| crystal | space group | case | method | remark | electronic DOS in a window of about ±0.4 eV centered on the Fermi energy [states/eV per atom] |
|---|---|---|---|---|---|
| HgCuBa2S4 | P4/mmm | P-for-S substitution (5-fold site), sublattice concentration 1/16 | r²SCAN | doubtful | 0.212 |
| WNbTe4 | P-6m2 | neutral Nb self-interstitial, 24-atom supercell | GGA-PBE | - | 0.490 |
| RuSi2 | Fm-3m | - | r²SCAN | - | 0.592 |
| PtTaHfSe6 | - | As-for-Se substitution (next to 1 Hf and 2 Ta) in a sheet, sublattice concentration 1/18 | r²SCAN | doubtful | 0.297 |